With r2SCAN, we obtain for the random-alloy phase of Si0.933Sn0.067 [Fd-3m, cubic] a mixing enthalpy ΔH_mix of 38.2 meV per atom, a regular-solution coefficient of the mixing energy of 0.615 eV per shared site, a mass density of 2.70 g/cm3 and a deviation from Vegard's law, (V − V_Vegard)/V_Vegard of -0.2 %.
With r2SCAN, we obtain for the random-alloy phase of Fe0.5V0.5Pd3 [Pm-3m, cubic] a mixing enthalpy ΔH_mix of -0.2 meV per atom, a regular-solution coefficient of the mixing energy of -0.004 eV per shared site, a net magnetic spin moment μ_spin of 0.73 Bohr magnetons per atom, a mass density of 10.71 g/cm3 and a deviation from Vegard's law, (V − V_Vegard)/V_Vegard of -0.3 %.
Calculations on the random-alloy phase of Ba0.7Ca1.3CuO3 [Immm, orthorhombic] with r2SCAN yield a mixing enthalpy ΔH_mix of 59.1 meV per atom, a regular-solution coefficient of the mixing energy of 0.780 eV per shared site, a net magnetic spin moment μ_spin of 0.00 Bohr magnetons per atom, a mass density of 5.11 g/cm3 and a deviation from Vegard's law, (V − V_Vegard)/V_Vegard of 1.1 %.
Calculations on the random-alloy phase of Sn0.758Si0.242Se2 [P-3m1, trigonal] with r2SCAN+rVV10 yield a mixing enthalpy ΔH_mix of 21.4 meV per atom, a regular-solution coefficient of the mixing energy of 0.349 eV per shared site, a mass density of 5.58 g/cm3 and a deviation from Vegard's law, (V − V_Vegard)/V_Vegard of 0.5 %.
With r2SCAN+rVV10, we obtain for a random alloy of Pt0.857Po0.143S2 [P-3m1] a mixing enthalpy ΔH_mix of 38.5 meV per atom, a regular-solution coefficient of the mixing energy of 0.944 eV per shared site, a mass density of 7.22 g/cm3 and a deviation from Vegard's law, (V − V_Vegard)/V_Vegard of 1.9 %.
Calculations on the random-alloy phase of V0.75Ge0.25O2 [Pmma, orthorhombic] with r2SCAN+U yield a mixing enthalpy ΔH_mix of -1.3 meV per atom, a regular-solution coefficient of the mixing energy of -0.021 eV per shared site, a net magnetic spin moment μ_spin of 0.25 Bohr magnetons per atom, a mass density of 5.04 g/cm3 and a deviation from Vegard's law, (V − V_Vegard)/V_Vegard of -0.3 %.
Calculations on a random alloy of Lu1.5Gd0.5O3 [Ia-3] with r2SCAN yield a mixing enthalpy ΔH_mix of 6.9 meV per atom, a regular-solution coefficient of the mixing energy of 0.092 eV per shared site, a net magnetic spin moment μ_spin of 0.00 Bohr magnetons per atom, a mass density of 9.01 g/cm3 and a deviation from Vegard's law, (V − V_Vegard)/V_Vegard of 0.0 %.
Calculations on the random-alloy phase of V1.5Nb0.5GaC [P6_3/mmc, hexagonal] with r2SCAN yield a mixing enthalpy ΔH_mix of 26.2 meV per atom, a regular-solution coefficient of the mixing energy of 0.280 eV per shared site, a mass density of 6.80 g/cm3 and a deviation from Vegard's law, (V − V_Vegard)/V_Vegard of 0.6 %.
With r2SCAN, we obtain for the random-alloy phase of SrZr0.75Hf0.25O3 [Pnma, orthorhombic] a mixing enthalpy ΔH_mix of 0.2 meV per atom, a regular-solution coefficient of the mixing energy of 0.005 eV per shared site, a mass density of 5.97 g/cm3 and a deviation from Vegard's law, (V − V_Vegard)/V_Vegard of 0.0 %.
With r2SCAN, we obtain for the random-alloy phase of LaV0.75As0.25O4 [P2_1/c, monoclinic] a mixing enthalpy ΔH_mix of -0.1 meV per atom, a regular-solution coefficient of the mixing energy of -0.002 eV per shared site, a mass density of 5.17 g/cm3 and a deviation from Vegard's law, (V − V_Vegard)/V_Vegard of 0.0 %.
Calculations on the random-alloy phase of Mg0.875Cr0.125S [Fm-3m, cubic] with r2SCAN yield a mixing enthalpy ΔH_mix of 22.4 meV per atom, a regular-solution coefficient of the mixing energy of 0.409 eV per shared site, a mass density of 2.84 g/cm3 and a deviation from Vegard's law, (V − V_Vegard)/V_Vegard of 0.5 %.
Calculations on the random-alloy phase of Cu0.333Ag2.667AsS4 [Pmn2_1, orthorhombic] with r2SCAN yield a mixing enthalpy ΔH_mix of 4.6 meV per atom, a regular-solution coefficient of the mixing energy of 0.124 eV per shared site, a mass density of 4.83 g/cm3 and a deviation from Vegard's law, (V − V_Vegard)/V_Vegard of -0.2 %.